MoCl5 adsorbed on Si-terminated tetragonal MoSi2(112) precovered with 6.5 CH3 per nm², 1.24 nm² cell
functional: RPBE//rev-vdW-DF2
remark: the same calculation in rev-vdW-DF2 missed its lab check on clean surfaces; the surface itself rearranges; includes a transfer of charge that depends on the cell, and is probably overstated; it may split as it lands; an adsorbed state may be short-lived; the layer has a lower arrangement that the search missed; may include a further rebuilding of the surface; it binds differently on the clean surface
coverage-induced change in adsorption energy from the clean surface (positive if weaker): 1.75 eV

SiH3CH3 on nickel-terminated δ-Ni2Si(100) (axes b < a < c) with a pre-existing CH2CHCH2 coverage of 2.9 per nm², slab cell with a surface area of 1.05 nm²
functional: rev-vdW-DF2
remark: this method missed its lab check on clean surfaces; the layer rearranges into a higher form than its reference, and a lower one may exist; it may split as it lands
coverage-induced change in adsorption energy from the clean surface (positive if weaker): 0.52 eV

NH2NH on Ru(0001) with 1.3 cod nm⁻² preadsorbed, 1.59 nm² cell, cod: 1,5-cyclooctadiene
functional: RPBE//rev-vdW-DF2
remark: the same calculation in rev-vdW-DF2 missed its lab check on clean surfaces; the clean surface's cell may differ in width
coverage-induced change in adsorption energy from the clean surface (positive if weaker): 0.37 eV

SiHCl3/NiSi(111) adsorption system (Ni/Si-terminated, 7.8 Ni/nm² preadsorbed), slab cell with a surface area of 1.16 nm²
functional: r2SCAN+rVV10//rev-vdW-DF2
remark: the same calculation in rev-vdW-DF2 missed its lab check on clean surfaces; an adsorbed state may be short-lived; it may split as it lands; it binds differently on the clean surface
coverage-induced change in adsorption energy from the clean surface (positive if weaker): -1.50 eV

H2O adsorbed on Mo(321) precovered with 10.8 F per nm², 1.11 nm² cell
functional: optB88-vdW//rev-vdW-DF2
remark: the same calculation in rev-vdW-DF2 missed its lab check on clean surfaces; it binds differently on the clean surface
coverage-induced change in adsorption energy from the clean surface (positive if weaker): 0.36 eV

AlH(CH3)2 adsorbed on Al-terminated θ-CuAl2(001) precovered with 2.2 Me-amd per nm², 1.83 nm² cell, Me-amd: N,N'-dimethylacetamidinate
functional: optB88-vdW//rev-vdW-DF2
remark: the same calculation in rev-vdW-DF2 missed its lab check on clean surfaces; the layer has a lower arrangement that the search missed; the clean surface's cell may differ in width
coverage-induced change in adsorption energy from the clean surface (positive if weaker): -0.58 eV

OH adsorbed on Rh(211) precovered with 1.7 acac per nm², 1.78 nm² cell, acac: acetylacetonate
functional: optB88-vdW//rev-vdW-DF2
remark: the same calculation in rev-vdW-DF2 missed its lab check on clean surfaces; the clean surface's cell may differ in width
coverage-induced change in adsorption energy from the clean surface (positive if weaker): 0.02 eV

SiH3Cl adsorbed on Si-terminated NiSi2(111) precovered with 15.6 Ni per nm², 1.15 nm² cell
functional: optB88-vdW//rev-vdW-DF2
remark: the same calculation in rev-vdW-DF2 missed its lab check on clean surfaces; it binds differently on the clean surface
coverage-induced change in adsorption energy from the clean surface (positive if weaker): -1.24 eV

SiHCl3 adsorbed on silicon-terminated RhSi(011) with the MnP structure (lattice axes b < a < c) and a precoverage of 12.6 Si per nm², slab cell with a surface area of 1.58 nm²
functional: RPBE//rev-vdW-DF2
remark: the same calculation in rev-vdW-DF2 missed its lab check on clean surfaces; the search may have missed a lower arrangement of the layer; it binds differently on the clean surface
coverage-induced change in adsorption energy from the clean surface (positive if weaker): 0.01 eV

Ti(CH3)Cl3 adsorbed on Al-terminated Al3Ti(110) precovered with 7.1 CH3 per nm², 1.4 nm² cell
functional: rev-vdW-DF2
remark: this method missed its lab check on clean surfaces; an adsorbed state may be short-lived; the layer has a lower arrangement that the search missed; the search may have missed a lower arrangement of the layer; the layer is metastable; it binds differently on the clean surface
coverage-induced change in adsorption energy from the clean surface (positive if weaker): 1.89 eV

SiH2Cl adsorbed on a Co/Si-terminated CoSi(100) slab already carrying 0.6 iPr-dad per nm², 1.56 nm² cell, iPr-dad: 1,4-diisopropyl-1,4-diazabutadiene
functional: RPBE//rev-vdW-DF2
remark: the same calculation in rev-vdW-DF2 missed its lab check on clean surfaces; the clean surface's cell may differ in width
coverage-induced change in adsorption energy from the clean surface (positive if weaker): 0.01 eV

SiH3Cl adsorbed on Si-terminated NbSi2(10-12) precovered with 9.1 Cl per nm², 1.53 nm² cell
functional: optB88-vdW//rev-vdW-DF2
remark: the same calculation in rev-vdW-DF2 missed its lab check on clean surfaces; the surface itself rearranges; the layer rearranges into a lower form than its reference; an adsorbed state may be short-lived; the layer has a lower arrangement that the search missed; the search may have missed a lower arrangement of the layer; may include a further rebuilding of the surface; it binds differently on the clean surface
coverage-induced change in adsorption energy from the clean surface (positive if weaker): 0.46 eV

MoO adsorbed on Si-terminated Mo3Si(110) precovered with 11.8 O per nm², 1.35 nm² cell
functional: RPBE//rev-vdW-DF2
remark: the same calculation in rev-vdW-DF2 missed its lab check on clean surfaces; the surface itself rearranges; the layer rearranges into a higher form than its reference, and a lower one may exist; the layer has a lower arrangement that the search missed; the clean surface was searched harder than the layer
coverage-induced change in adsorption energy from the clean surface (positive if weaker): 0.91 eV

adsorbed SiH3SiH2SiH2 on the mixed Ru/Si-terminated (110) surface of CsCl-type RuSi with a precoverage of 12.3 O atoms per nm², slab cell with a surface area of 0.97 nm²
functional: RPBE//rev-vdW-DF2
remark: the same calculation in rev-vdW-DF2 missed its lab check on clean surfaces; the surface itself rearranges; the layer rearranges into a lower form than its reference; an adsorbate has partly split; the search may have missed a lower arrangement of the layer; may include a further rebuilding of the surface
coverage-induced change in adsorption energy from the clean surface (positive if weaker): 2.80 eV

SiH4 adsorbed on Si-terminated TaSi2(10-12) precovered with 15.7 F per nm², slab cell with a surface area of 1.53 nm²
functional: r2SCAN+rVV10//rev-vdW-DF2
remark: the same calculation in rev-vdW-DF2 missed its lab check on clean surfaces; the surface itself rearranges; the layer rearranges into a lower form than its reference; an adsorbed state may be short-lived; it may split as it lands; the layer has a lower arrangement that the search missed; the search may have missed a lower arrangement of the layer; may include a further rebuilding of the surface; the clean surface was searched harder than the layer; it binds differently on the clean surface
coverage-induced change in adsorption energy from the clean surface (positive if weaker): 0.62 eV

SiCl4 on Si-terminated CoSi2(111) pre-covered with 3.4 EtCp nm⁻², slab cell with a surface area of 1.49 nm²
functional: r2SCAN+rVV10//rev-vdW-DF2
remark: the same calculation in rev-vdW-DF2 missed its lab check on clean surfaces; the layer has a lower arrangement that the search missed; the clean surface's cell may differ in width
coverage-induced change in adsorption energy from the clean surface (positive if weaker): 0.03 eV

Al(CH3)2 adsorbed on an Al/Ni-terminated NiAl(110) slab already carrying 1.2 iPr-dad per nm², 1.64 nm² cell, iPr-dad: 1,4-diisopropyl-1,4-diazabutadiene
functional: optB88-vdW//rev-vdW-DF2
remark: the same calculation in rev-vdW-DF2 missed its lab check on clean surfaces; the clean surface's cell may differ in width
coverage-induced change in adsorption energy from the clean surface (positive if weaker): -0.17 eV

AlH3(N(CH3)3) adsorbed on Al/Ir-terminated IrAl(110) precovered with 3.9 Al per nm², 1.02 nm² cell
functional: rev-vdW-DF2
remark: this method missed its lab check on clean surfaces; the surface itself rearranges; it may split as it lands
coverage-induced change in adsorption energy from the clean surface (positive if weaker): 1.69 eV

IrF6 on the (211) surface of iridium precovered with 7.3 CO species per nm², slab cell with a surface area of 1.09 nm²
functional: r2SCAN+rVV10//rev-vdW-DF2
remark: the same calculation in rev-vdW-DF2 missed its lab check on clean surfaces; an adsorbed state may be short-lived; the layer has a lower arrangement that the search missed; it binds differently on the clean surface
coverage-induced change in adsorption energy from the clean surface (positive if weaker): 0.30 eV

SiH2I2 adsorbed on the Si-terminated (111) face of C54-type TiSi2 after preadsorption of 15.4 F atoms per nm², slab cell with a surface area of 1.36 nm²
functional: r2SCAN+rVV10//rev-vdW-DF2
remark: the same calculation in rev-vdW-DF2 missed its lab check on clean surfaces; the surface itself rearranges; the layer rearranges into a lower form than its reference; a pose with a barely broken bond is lower; an adsorbed state may be short-lived; it may split as it lands; the layer has a lower arrangement that the search missed; may include a further rebuilding of the surface; it binds differently on the clean surface
coverage-induced change in adsorption energy from the clean surface (positive if weaker): 0.04 eV

atomic H adsorbed on Al-terminated RuAl(100) precovered with 2.5 Me-amd per nm², 1.61 nm² cell, Me-amd: N,N'-dimethylacetamidinate
functional: rev-vdW-DF2
remark: this method missed its lab check on clean surfaces; the clean surface's cell may differ in width
coverage-induced change in adsorption energy from the clean surface (positive if weaker): -0.20 eV

WOCl4 adsorbate on a tetragonal WSi2(112) slab with Si termination and a pre-existing I adlayer of 5.6 atoms nm⁻², slab cell with a surface area of 1.24 nm²
functional: RPBE//rev-vdW-DF2
remark: the same calculation in rev-vdW-DF2 missed its lab check on clean surfaces; the surface itself rearranges; the layer rearranges into a higher form than its reference, and a lower one may exist; an adsorbed state may be short-lived; the layer has a lower arrangement that the search missed; may include a further rebuilding of the surface; the clean surface was searched harder than the layer; it binds differently on the clean surface
coverage-induced change in adsorption energy from the clean surface (positive if weaker): 2.08 eV

SiH3SiH2SiH2 adsorbed on Si-terminated IrSi(011) (axes b < a < c) precovered with 5.1 F per nm², 1.57 nm² cell
functional: optB88-vdW//rev-vdW-DF2
remark: the same calculation in rev-vdW-DF2 missed its lab check on clean surfaces; an adsorbate has partly split; an adsorbed state may be short-lived
coverage-induced change in adsorption energy from the clean surface (positive if weaker): 0.54 eV